Crystal  Symmetry  System  Functional  Remark  Result
NiCuO6  R-3  on the lattice of NiCuF6  PBEsol  -  density of states within about 0.2 eV of the Fermi level 1.260 states/eV per atom
cubic AuNi4Ti  F-43m, cubic  at 10 GPa  WC  -  density of states within about 0.2 eV of the Fermi level 0.618 states/eV per atom
LuZrInAl  P4mm  on the lattice of HfZrInAl  r2SCAN  -  density of states within about 0.2 eV of the Fermi level 0.800 states/eV per atom; mean Fermi velocity 3.375 10⁵ m/s
monoclinic Al5Cu4Rh  C2/m, monoclinic  +4.5% biaxial strain in the (010) plane, other dimensions held  HSE06  -  density of states within about 0.2 eV of the Fermi level 0.250 states/eV per atom; energy relative to the unstrained cell 46.49 meV/atom; mean in-plane stress, positive in tension 10.23 GPa
monoclinic Ag2AuSb4  C2/m, monoclinic  -1% biaxial strain in the (001) plane  TM  -  density of states within about 0.2 eV of the Fermi level 0.531 states/eV per atom
cubic CuIrRuZn  F-43m, cubic  -  v2-sregTM  doubtful: the average over energy may be far from the value at the Fermi level itself, and can even change the other way  density of states within about 0.2 eV of the Fermi level 0.904 states/eV per atom
tetragonal BiPbPd6  P4/mmm, tetragonal  on the lattice of TiPd6Bi  BEEF-vdW  doubtful: the k-mesh, or the interpolation on it, may be too coarse  density of states within about 0.2 eV of the Fermi level 0.490 states/eV per atom
rhombohedral CrFe5Ni  R3m, rhombohedral  -  PBEsol  -  density of states within about 0.2 eV of the Fermi level 1.451 states/eV per atom; spin polarisation near the Fermi level 1.83 %; largest spin moment on one atom 1.708 μB
orthorhombic Co2IrRhZr4  Amm2, orthorhombic  -  vdW-DF-cx  -  density of states within about 0.2 eV of the Fermi level 0.531 states/eV per atom
SeSn2Te  -  two-dimensional structure, on the lattice of Ge2SeTe  rev-vdW-DF2  -  density of states within about 0.2 eV of the Fermi level 0.099 states/eV per atom
orthorhombic AgGePd2Si2Y3  Amm2, orthorhombic  -  r2SCAN  -  density of states within about 0.2 eV of the Fermi level 0.512 states/eV per atom
LaV2Si2C  P4/mmm  -  r²SCAN+rVV10  -  density of states within about 0.2 eV of the Fermi level 0.579 states/eV per atom